LiGaC (F-43m) was studied in HSE06@PBE, where its theoretical band gap equals 1.67 eV.
Experiment gives AlAs (F-43m) a band gap of 2.16 eV (298 K). Within HSE06@PBE, zinc-blende AlAs (F-43m) is found to have a theoretical band gap of 2.09 eV.
Within DFT-LDA, W2Mo2S5Se3 (Cm) is found to have a theoretical band gap of 0.88 eV.
When bulk Si3N4 (amorphous) is measured, the band gap is 5.0 eV (298 K). Within HSE06 hybrid DFT, the (0001) β-Si3N4 surface (thickness t = 4.4 Å) is found to have a theoretical band gap of 2.40 eV.
Within WC, an atomically thin sheet of Hf4Se5S3 is found to have a theoretical band gap of 0.45 eV.
Within PBE+D3(BJ), an atomically thin sheet of MgPbO2 (magnesium lead oxide) (P4mm) (2 ML) is found to have a theoretical band gap of 2.21 eV.
Cd3SeTe2 (Imm2) was studied in DFT (PBEsol), where its theoretical band gap equals 0.44 eV.
Within optB88-vdW, Cd2In3AlO8 (cadmium indium aluminum oxide) (R-3m) is found to have a theoretical band gap of 1.24 eV.
Measurements on bulk Y2O3 (Ia-3) find a band gap of 5.6 eV (approximate value). the (0001) A-type Y2O3 surface (thickness t = 11.8 Å) was studied in DFT (PBE), where its theoretical band gap equals 4.13 eV.
SnPtSe4 (P2/m) was studied in r²SCAN+SOC (remark: doubtful: so small a gap may close between the k-points), where its theoretical band gap equals 0.02 eV.
the (11-20) NaNCO surface (R3m) (thickness t = 3.5 Å) was studied in HSE06@PBE, where its theoretical band gap equals 6.23 eV.
Within RPBE, Li2PtF6 (lithium platinum fluoride) (P42/mnm) is found to have a theoretical band gap of 2.59 eV.
Measurements on bulk SiO2 (quartz, P3121) find a band gap of 9.0 eV (approximate). Within PW91, the (0001) surface of α-quartz SiO2 (P3221) (9.1 Å film) is found to have a theoretical band gap of 3.79 eV.
Within HSE06@PBE, the (010) surface of In2GaP3 (Imm2) (12.1 Å film) is found to have a theoretical band gap of 1.90 eV.
Hf5GeN8 (R-3m) was studied in vdW-DF-C09, where its theoretical band gap equals 0.54 eV.
Within HSE06@PBE, Li2CS2O (Cc) is found to have a theoretical band gap of 3.03 eV.